Computed values

Calculations on intermetallic Fe₂PdCo₆ (C2/m) with HSE yield a total magnetic moment per atom of 2.02 μB per atom.